{"formula": "the aqueous cleavage of the Si-Ge bond of Si(OH)3-GeH3 (a cluster model of SiGe) by water (helped by NH3)", "case": "3 further explicit waters, etchant at 1 mol/L, associative path", "xc": "PBE0-D3(BJ)/SMD//B3LYP-D4", "remark": "this method missed its lab check", "free energy of the product complex with respect to the isolated reactants at 25 °C [kJ/mol]": -60.7}
{"formula": "gaseous Sn(OEt)3", "case": "name: triethoxotin", "xc": "ωB97M-V//ωB97X-D3(BJ)", "remark": "not checked against measurements", "adiabatic ionization energy [eV]": 7.23}
{"formula": "CH3OH* dissociation to CH3O* + H* on Cl/Ru(0001) with 5.9 Cl atoms/nm²", "case": "1.02 nm² cell", "xc": "optB88-vdW//rev-vdW-DF2", "remark": "not checked against measurements", "surface reaction energy ΔE, each adsorbate in its own cell [eV]": 0.09}
{"formula": "SiO2-covered Si(001) strained by 1.5% in biaxial compression", "case": "O atom (bonded to 2 Si at 1.60 to 1.71 Å with an angle of 140°; 3.0 Å from the defect's centre; 1.8 Å into the amorphous SiO2 from the interface) at interstitial O (charge -1; spin moment 1 μB; 4.1 Å into the amorphous SiO2 from the interface) in a stack", "xc": "PBEsol ΔSCF on HSE06 geometries", "remark": "atoms' shifts narrowly missed their lab check; one small model of the interface; includes a wider rearrangement of the stack; atoms move off their sites; a lower structure may be missing", "screening contribution to the O 1s binding-energy shift with respect to the average inside the a-SiO2 without the defect [eV]": -1.02}
{"formula": "RuAl", "sg": "Pm-3m", "case": "Mn-O pair (Mn on Al's site and interstitial O), CsCl type structure, 108-site supercell, 1.95 Å apart, sharing no host neighbours, O beside 1 Al", "xc": "PBEsol on rescaled r2SCAN geometries", "remark": "not checked against measurements; the lone Mn would take another site where the host is poor in Ru", "E_bind (> 0 attractive, < 0 repulsive) [eV]": -0.306}
{"formula": "hydroxylated α-cristobalite SiO2(101) (single silanols, 4.9 OH/nm²)", "case": "reaction O-SiI3* + H2O → O-SiI2(OH)* + HI (co-reactant's ligand exchange; following O-H* + SiI4 → O-SiI3* + HI; the grafted Si is bonded to one O of the surface), 1.63 nm² cell", "xc": "transition-state theory on RPBE//r2SCAN+rVV10", "remark": "r2SCAN+rVV10 missed its lab check on barriers", "lg(r/s⁻¹) per vacant site for reaction from the gas phase at 100 °C and 1 Torr": -8.4, "lg(r/s⁻¹) per vacant site for reaction from the gas phase at 200 °C and 1 Torr": -6.5, "lg(r/s⁻¹) per vacant site for reaction from the gas phase at 300 °C and 1 Torr": -5.2, "lg(r/s⁻¹) per vacant site for reaction from the gas phase at 400 °C and 1 Torr": -4.3, "log10 k for the surface reaction of the adsorbed reactant (k in s⁻¹, 100 °C)": -2.0, "log10 k for the surface reaction of the adsorbed reactant (k in s⁻¹, 200 °C)": 0.8}
{"formula": "V_O–H complex near the m-HfO2(001)/a-SiO2 interface", "case": "0.8 Å into the monoclinic HfO2 from interface 2", "xc": "HSE", "remark": "one site in one model; the defect moves or rebonds away from this site; the passivant doesn't stay bonded at the defect; includes a wider rearrangement of the stack; its depth differs with its charge; not checked against measurements", "passivation reaction energy (negative if exothermic) exchanging atoms with H2 molecules (Fermi level at mid-gap of monoclinic HfO2) [eV]": -0.11}
{"formula": "the gas-phase dissociative electron attachment e⁻ + MgH(NiPr2) → MgH + NiPr2⁻", "xc": "B2GP-PLYP-D3(BJ)//ωB97X-D3(BJ)", "remark": "not checked against measurements", "reaction threshold energy from thermochemistry at 0 K [eV]": 2.39}
{"formula": "the reaction CO2* → CO* + O* on Si-terminated tetragonal WSi2(112) precovered with 12.9 O per nm²", "case": "1.24 nm² cell", "xc": "harmonic transition-state theory on RPBE//rev-vdW-DF2", "remark": "the surface itself rearranges; the layer rearranges into a higher form than its reference, and a lower one may exist; may include a further rebuilding of the surface", "log₁₀(k_−1/s⁻¹), reverse step, per site with θ = 1 for each reacting adsorbate, T = 300 °C": -2.5, "decadic logarithm of the reactive sticking coefficient at 300 °C in the absence of blocking by the layer": -15.7}
{"formula": "bare C54-phase TiSi2(001)", "case": "C atom (bonded to 4 C) of intact adsorbed dicobalt hexacarbonyl tert-butylacetylene, coverage 0.64 per nm²", "xc": "RPBE ΔSCF on r2SCAN+rVV10 geometries", "remark": "its lab check passed, but had no case like this; the thin slab distorts; the surface is metastable, as it has a lower form; partly dissociated, with a bond stretched by over 18%; a charge-transfer final state, so the main line may lie higher", "C 1s BE (vs. EF, one-point calibration to experiment) [eV]": 285.23}
{"formula": "carbon on the oxygen site with added hydrogen near the interface of a-HfO2 on a-InGa3Zn2O8", "case": "1.9 Å into the amorphous InGa3Zn2O8 from interface 1", "xc": "HSE", "remark": "one site in one model; the passivant doesn't stay bonded at the defect; its depth differs with its charge", "net spin magnetic moment in charge state +5 [μB]": 0.00}
{"formula": "clean Ge(100)-p(2×2) surface with asymmetric dimers", "case": "C atom (bonded to 3 H and Al; one of 2 alike) of intact adsorbed AlMe3, coverage 0.78 per nm²", "xc": "PBEsol ΔSCF on r2SCAN+rVV10 geometries", "remark": "not checked against measurements; at best metastable, as a reacted form is lower", "ΔBE(C 1s) vs. C bonded to 3 H and Al in AlMe3(g) [eV]": -1.25}
{"formula": "an extra C atom in amorphous Ta36Si14N50", "case": "in one cell, at the most stable site, with nearby atoms Si 1.84, Ta 2.16, Ta 2.19, Ta 2.19, Ta 2.25 Å away", "xc": "r²SCAN", "remark": "a most stable site has a host atom moved to another place, and a lower one may have been missed; a learned potential made the glass", "C Bader charge [e]": -2.09, "est. partial vol. of C [Å3]": 2.9, "largest shift in a host atom's position (one nitrogen atom) [Å]": 3.43}
{"formula": "zinc-blende GaSb", "sg": "F-43m", "case": "S on Sb's site, charge +1, Td symmetry", "xc": "r²SCAN", "⟨d(S–Ga)⟩ (defect S, 4 neighbors, 64-site cell, 1 k-point) [Å]": 2.555, "total spin moment m_spin [μB]": 0}
{"formula": "baddeleyite-type HfO2", "case": "defect pair of a barium atom occupying a hafnium lattice site and a titanium atom occupying a hafnium lattice site, charge -1, spin 1/2, about C1 symmetry, nucleus: O with 1 Ti at 1.85 Å, 1 O at 2.04 Å, 1 Hf at 2.12 Å and 1 Ba at 2.51 Å, 2.04 Å from the atom with the most spin", "xc": "HSE", "remark": "this charge is never the stable one", "¹⁷O isotropic hyperfine coupling constant [MHz]": -75.2, "uniaxial hyperfine constant b of the oxygen-17 nucleus (A∥ = a + 2b) [MHz]": -59.3, "eQV_zz/h at the ¹⁷O nucleus [MHz]": -4.81, "η_EFG": 0.71, "local spin population from Voronoi analysis [electrons]": 0.359, "Ns↑ − Ns↓ in the atom's PAW sphere [electrons]": 0.011}
{"formula": "reaction IrCp(CO)2* → Ir(CO)2* + (Cp)* on Ir(111) precovered with 1.9 (Cp) per nm²", "case": "1.61 nm² cell", "xc": "harmonic transition-state theory on optB88-vdW//rev-vdW-DF2", "remark": "the same calculation in rev-vdW-DF2 missed its lab check on clean surfaces' barriers; the layer has a lower arrangement that the search missed; may be too fast, as any rise to the separated fragments isn't counted", "decadic logarithm of the reactive sticking coefficient at 300 °C in the absence of blocking by the layer": 0.0}
{"formula": "4H-SiC", "case": "defect pair of silicon on the carbon site and a vacant carbon site, on the hexagonal site of C and the quasi-cubic site of C, net spin 1 μB at charge +1 and 0 μB at charge 0, in a metastable form at charge +1", "xc": "DD-r2SCAN", "remark": "such barriers missed their lab check, and real ones can be far lower", "classical electron-capture energy barrier from the crossing of the configuration-coordinate curves, initial charge +1 [eV]": 1.61, "non-radiative electron-capture barrier by Marcus theory, starting from charge state +1 [eV]": 0.87, "hole capture barrier from Marcus theory (initial charge state 0) [eV]": 0.33}
{"formula": "SiCl4* → SiCl3* + Cl* on the Si-terminated Mo3Si(110) surface with 3.7 N(CH3)2/nm² preadsorbed", "case": "1.35 nm² cell", "xc": "harmonic transition-state theory on optB88-vdW//rev-vdW-DF2", "remark": "the same calculation in rev-vdW-DF2 missed its lab check on clean surfaces' barriers; the search may have missed a lower arrangement of the layer; DFT didn't follow the whole path; may be too fast, as any rise to the separated fragments isn't counted", "200 °C forward rate constant, log10(k/s⁻¹)": -0.3, "300 °C forward rate constant, log10(k/s⁻¹)": 1.8, "400 °C forward rate constant, log10(k/s⁻¹)": 3.2, "decadic logarithm of the reactive sticking coefficient at 300 °C in the absence of blocking by the layer": -10.4}
{"formula": "GeSe in non-crystalline form", "case": "one N2 molecule, at one cell's bottleneck, in a ring of 8 Ge and 7 Se atoms, centred 2.31 Å from the nearest atom of the undisturbed glass, closest contact N to Ge 2.74 Å, at the transition state", "xc": "r2SCAN+rVV10", "remark": "a learned potential made the glass; bonds of the glass change; a lower path may be missing", "harmonic wavenumber ν̃ of the highest-frequency guest mode in a rigid glass matrix [cm^-1]": 2350, "2nd highest harmonic frequency of the guest (host atoms fixed) [cm^-1]": 270, "3rd highest harmonic eigenfrequency of the guest with the glass immobilised [cm^-1]": 240, "4th highest guest harmonic frequency in the frozen-host approximation [cm^-1]": 180, "5th highest guest harmonic frequency in the frozen-host approximation [cm^-1]": 150}
{"formula": "amorphous indium-gallium oxide (2:1 In:Ga)", "case": "In atom (bonded to 5 O; 2.66 Å from the defect) at an O vacancy with one H 4.4 Å away (charge +1; as H on metal; the missing O was bonded to 1 In and 2 Ga; the metals nearest to the vacant site are Ga at 2.1 Å, Ga at 2.5 Å, In at 2.7 Å, In at 3.1 Å and Ga at 3.2 Å)", "xc": "r²SCAN", "remark": "not checked against measurements; a learned potential made the glass; without the cell's charged background, about 0.2 eV higher per unit of positive charge; with the core hole its sign may differ", "In 1s binding energy shift in the initial-state approximation, relative to the In mean in the pristine film [eV]": 0.35, "In 1s BE shift (initial state only, same atom, defective minus pristine) [eV]": 0.04}
{"formula": "gas-phase oxidative addition of N2H4 to RuH2(PF3)3 to form RuH2(NH2)2(PF3)3", "xc": "ωB97X-D3(BJ)", "remark": "a species has a lower, rearranged form; a species is a high-lying quintet, not what would really form", "product-state d_N–N of the scissile bond after cleavage [Å]": 5.21, "MBO of the cleaved N–N bond in the product": 0.00, "Ru-N distance of the shorter new bond in the product [Å]": 2.65, "Ru-N Mayer bond order of the shorter new bond in the product": 0.21, "Ru-N bond distance in the product (longer new bond) [Å]": 2.70, "Mayer bond index of the longer new Ru–N bond in the product": 0.17}
{"formula": "the gas-phase protolysis WBr5 + CH3OH → W(CH3O)Br4 + HBr", "xc": "ωB97M-V//ωB97X-D3(BJ)", "remark": "this method missed its lab check on transition metals' reaction enthalpies; strong spin-orbit coupling is left out", "ΔH of reaction at 298 K [kJ/mol]": -51.4, "reaction free energy ΔG at 100 °C and 1 bar [kJ/mol]": -47.8, "reaction free energy ΔG at 200 °C and 1 bar [kJ/mol]": -46.7, "reaction free energy ΔG at 300 °C and 1 bar [kJ/mol]": -45.6, "reaction free energy ΔG at 400 °C and 1 bar [kJ/mol]": -44.6}
{"formula": "amorphous Si3N4 with 4.3 F and 4.3 NH per nm²", "case": "band of the Si-F stretch of F bonded to Si (the higher in wavenumber of 2 such; one mode per cell), 1.2 nm² cell", "xc": "GGA-PBEsol", "remark": "not checked against measurements; one small patch, and a learned potential made the glass; rough, from few k-points", "sum of the two in-plane components of the infrared intensity per cell [km/mol]": 110}
{"formula": "w-AlN", "case": "defect pair of an oxygen atom occupying a nitrogen lattice site and a titanium atom occupying an aluminum lattice site, charge +1, spin 1/2, about Cs symmetry, nucleus: Al with 3 N at 1.85 to 1.88 Å and 1 O at 1.93 Å, 3.08 Å from the atom with the most spin", "xc": "DD-PBE0 on HSE06 geometries", "remark": "the isotropic part lacks core polarization", "a_iso(²⁷Al) [MHz]": 4.28, "b(²⁷Al) = (A∥ − A_iso)/2 [MHz]": 0.53}
{"formula": "corundum (Al2O3)", "case": "defect pair of an yttrium atom occupying an aluminum lattice site and an yttrium atom occupying an aluminum lattice site, charge +1, spin 1/2, about C1 symmetry, nucleus: Y with 8 O at 2.07 to 3.00 Å, part of the defect, 4.12 Å from the atom with the most spin", "xc": "r2SCAN on HSE06 geometries", "remark": "the isotropic part lacks core polarization", "isotropic part of the ⁸⁹Y hyperfine tensor [MHz]": -9.47, "axial component b of the ⁸⁹Y hyperfine tensor (where A∥ = a + 2b) [MHz]": -5.20}
{"formula": "gaseous NFCl2", "case": "name: dichlorofluoroamine", "xc": "G0W0@ωB97X-D3(BJ)//ωB97X-D3(BJ)", "IE of occupied level 1, numbered from the top with degenerate levels merged [eV]": 11.3, "IE of occupied level 2, numbered from the top with degenerate levels merged [eV]": 12.3, "IE of occupied level 3, numbered from the top with degenerate levels merged [eV]": 12.8, "IE of occupied level 4, numbered from the top with degenerate levels merged [eV]": 13.3, "IE of occupied level 5, numbered from the top with degenerate levels merged [eV]": 14.6, "IE of occupied level 6, numbered from the top with degenerate levels merged [eV]": 15.2}
{"formula": "SiF2CH3* dissociation to SiFCH3* and F* on Mo/Si-terminated t-MoSi2(110)", "xc": "RPBE//rev-vdW-DF2", "remark": "not checked against measurements", "surface reaction energy ΔE, each adsorbate in its own cell [eV]": 0.60}
{"formula": "decomposition of surface-bound N2O to surface-bound N2 and O on Mo(110) with 4.5 coadsorbed N(CH3)2 per nm²", "case": "1.12 nm² cell", "xc": "harmonic transition-state theory on optB88-vdW//rev-vdW-DF2", "remark": "the same calculation in rev-vdW-DF2 missed its lab check on clean surfaces' barriers; the barrier may be far too high, as the path may not begin at the reactant's lowest pose; the barrier may be far too high, as the top wasn't joined to the reactant; no saddle, as the path falls straight to the products", "log₁₀(k_−1/s⁻¹), reverse step, per site with θ = 1 for each reacting adsorbate, T = 300 °C": -20.2}
{"formula": "Al2O3 on Si(001)", "case": "O atom (bonded to 3 Al at 1.77 to 1.97 Å; 2.3 Å from the defect's centre; 5.2 Å into the amorphous Al2O3 from the interface) at an O vacancy (charge +2; 6.7 Å into the amorphous Al2O3 from the interface) in a stack", "xc": "PBEsol ΔSCF on HSE06 geometries", "remark": "atoms' shifts narrowly missed their lab check; one small model of the interface; includes a wider rearrangement of the stack; atoms move off their sites", "O 1s core-electron binding energy shift (ΔCEBE), zeroed at the interior average of the amorphous Al2O3 film without the defect [eV]": 0.06, "O 1s initial-state shift with respect to the average binding energy in the interior of the amorphous Al2O3 without the defect [eV]": 0.16, "screening contribution to the O 1s binding-energy shift with respect to the average inside the a-Al2O3 without the defect [eV]": -0.10}
{"formula": "amorphous gallium-zinc oxide (1:5 Ga:Zn)", "case": "O atom (bonded to 1 Ga and 2 Zn; 3.02 Å from the defect) at interstitial H (charge +1; as a hydroxyl; nearest metals Zn at 2.4 Å, Ga at 2.5 Å, Zn at 2.6 Å, Ga at 2.6 Å and Zn at 2.8 Å)", "xc": "LAK on r2SCAN geometries", "remark": "such values missed their lab check; a learned potential made the glass", "C_Q(¹⁷O) [MHz]": 3.47}
{"formula": "gas-phase protolysis Ir(acac)3 + CH3OH → Ir(CH3O)(acac)2 + Hacac", "case": "Hacac: acetylacetone (enol), acac: acetylacetonate", "xc": "ωB97M-V//ωB97X-D3(BJ)", "remark": "this method missed its lab check on transition metals' reaction enthalpies", "ΔH of reaction at 298 K [kJ/mol]": 173.0, "reaction free energy ΔG at 100 °C and 1 bar [kJ/mol]": 154.5, "reaction free energy ΔG at 200 °C and 1 bar [kJ/mol]": 149.0, "reaction free energy ΔG at 300 °C and 1 bar [kJ/mol]": 143.5, "reaction free energy ΔG at 400 °C and 1 bar [kJ/mol]": 137.9}
{"formula": "Si adatom on Os(0001)", "xc": "r2SCAN+rVV10", "nearest-neighbour distance to Os at the preferred adsorption site [Å]": 2.39, "elevation above the unadsorbed surface's outermost atom at the energetically lowest site [Å]": 1.74, "Bader charge q in the most favorable site [e]": 0.74, "absolute Hirshfeld spin moment of the adatom at its most stable site [μB]": 0.00, "energy of the hcp hollow relative to the fcc hollow [eV]": -0.363}